Calculated properties

## SrLa3LuSi3O13 (P21), (111) surface
r²SCAN results
remark: perhaps lowered by a distortion
surface energy: 1.26 J/m²

## Cs2HgPdF6 (Fm-3m), (111) surface
r²SCAN results
remark: perhaps lowered by a distortion
surface energy: 0.52 J/m²

## Cu2CaO4 (No. 88)
r2SCAN+U with the gap of HSE06, with independent particles results
film's extinction coefficient k at 365 nm: 1.20
film's refractive index n at 365 nm: 3.30

## perovskite cadmium metastannate, temperature: 300, bands: hse06, carriers: electrons, doping: 19
phonons at Γ and the response to a field (r2SCAN) results
static permittivity, as AMSET was given it: 25.5
polar phonon's effective energy: 46 meV

## CuCaLiSiS4 (No. 144)
r²SCAN results
energy of formation: -1.26 eV per atom

## NaAg3PbNiO6 (P312)
r2SCAN+U results
energy of formation: -0.78 eV per atom

## Sc2MnS4 (No. 227), (210) face
r²SCAN results
surface energy: 0.80 J/m²

## Mg3Na5SbN (No. 99)
r²SCAN results
largest atomic moment: 0.07 μB
magnetisation: 0.01 T
size of the spin polarisation at Fermi level: 1 %

## delafossite CuRhO2 (R-3m)
r²SCAN results
density: 7.04 g/cm³
energy above competing phases: -36 meV/atom
cohesive energy: 4.54 eV/atom

## VTaO4 (No. 109), temperature: 300
Boltzmann equation in r2SCAN+U results
mean width of the phonons, as a share of their frequency, in r2SCAN+U at 300 K: 1.7 %
share of the lattice thermal conductivity that is tunnelling between modes at 300 K by the Boltzmann equation in r2SCAN+U: 4.62 %

## V2TiO6 (No. 58)
r2SCAN+U results
computed least direct gap: 1.15 eV

## CdBi4Sr3O12 (No. 1)
HSE06 results
computed least direct gap: 2.26 eV
density: 7.74 g/cm³
energy above competing phases: 38 meV/atom